Calculated properties

Pd4NiAl5 (P4/mmm), (110) surface, 4.2 Å film / r2SCAN+rVV10 / average DOS within approximately ±0.2 eV of the Fermi level 0.517 states/eV per atom
rhombohedral Ta3Mg5N8 (R-3m), neutral Ta vacancy, 32-atom simulation cell, with respect to the elemental phases / HSE06 (remark: doubtful: it includes the strain energy of another functional's geometry) / E_f 10.0 eV
cubic AlCo3 (Fm-3m), (110)-oriented surface, thickness t = 7.9 Å / EAM (force field) / surface energy γ 2.4 J m-2
hexagonal MoTi2C2Si (P-6m2), P at the C position (next to 3 Mo and 3 Ti), sublattice concentration 1/16 / HSE06 / average DOS within approximately ±0.4 eV of the Fermi level 0.294 states/eV per atom
orthorhombic Al8Rh2Fe (Immm), (001)-oriented surface, thickness t = 16.0 Å / r²SCAN (remark: not the ground state) / magnetic moment per atom 0.1 μB/atom
monoclinic ordered Zr0.375Ti0.625Si (Pm), Ag at the Ti position (site 5 of 5), 10% Ag substitution / r²SCAN / average DOS within approximately ±0.4 eV of the Fermi level 0.411 states/eV per atom
NiCu3 (C2/m), neutral O interstitial, 32-atom cell / LDA (remark: doubtful: the average over energy may be far from the value at the Fermi level itself, and can even change the other way) / average DOS within approximately ±0.4 eV of the Fermi level 0.501 states/eV per atom
Li4SSe (P4/mmm), (101) surface, 10.0 Å film / HSE06 / theoretical lowest direct bandgap 4.132 eV
orthorhombic Al2Ga2RhRu3Ta4 (Imm2) / PBEsol (remark: doubtful: it relaxed to a cell whose proportions differ from the given one's by over 8%) / ΔE_f -0.4 eV atom⁻¹
orthorhombic Ti3Ta2C5 (Immm), (010)-oriented surface, thickness t = 8.7 Å / PET-OMAD-S (machine-learned potential) / surface energy γ 1.9 J m-2
trigonal Zn3MgS2Se2 (P3m1), Ag at the Zn position (site 4 of 6), sublattice concentration 1/18 / AM05 / theoretical maximum gap around the Fermi energy 1.045 eV / theoretical energy gap between occupied and unoccupied states 0.000 eV
rhombohedral Cu3Ag (R-3m), (11-20)-oriented surface, thickness t = 4.0 Å / AM05 / average DOS within approximately ±0.2 eV of the Fermi level 0.323 states/eV per atom
orthorhombic ordered ZnSe0.4Te0.6 (Imm2) / Stillinger-Weber (force field) / lowest Γ-point phonon frequency excluding acoustic modes (imaginary reported as negative) 55.76 cm^-1
orthorhombic Tl3NaBr4 (Cmmm) / MACE-MPA-0 (machine-learned potential) / shear modulus (VRH average) 5.96 GPa / Young's modulus E in the Hill approximation 16.15 GPa / ν (Hill average) 0.355
Sn3S2Se4, neutral antisite Sn on the Se sublattice (site 2 of 2) in a sheet, 27-atom simulation cell, with respect to the elemental phases / LDA (remark: doubtful: it includes the strain energy of another functional's geometry) / E_f 1.1 eV
Ni2CuAl (Pmmm), (110) surface, 4.1 Å film / HSE06 / theoretical energy gap 0.0 eV
orthorhombic CuFrO2 (Cmcm), (100)-oriented surface, thickness t = 11.0 Å / r²SCAN / E_vac − E_VBM 3.6 eV
cubic gadolinium oxide (Ia-3), P at the O position, sublattice concentration 1/24 / HISS (remark: doubtful) / theoretical maximum gap around the Fermi energy 2.360 eV [experimental value: undoped Gd2O3 (cubic, Ia-3): band gap = 5.4 eV]
monoclinic ordered WS1.5Te0.5 (C2/m), 2D slab, 1-layer-thick film / LDA / energy of cleavage 0.3 J m-2
orthorhombic InSnAuSe3 (Cmcm), (110)-oriented surface, thickness t = 11.5 Å / PET-OMat-S (machine-learned potential) / surface energy γ 0.2 J m-2
cubic Al7Ni (Fm-3m), Cu at the Ni position, sublattice concentration 1/4 / rVV10 / average DOS within approximately ±0.4 eV of the Fermi level 0.424 states/eV per atom
Ga3SeS2 (Cm) / LDA (remark: doubtful: it includes the strain energy of another functional's geometry) / ΔE_f -0.7 eV atom⁻¹
CdZn3O4 (Pmn21), Cu substituting for Cd, 1 in 4 / r2SCAN+D3(BJ)-ATM / substitutional energy 1.8 eV
orthorhombic PdRb2Cl3I (Amm2), (110)-oriented surface, thickness t = 4.1 Å / WC / CBM depth below vacuum 3.7 eV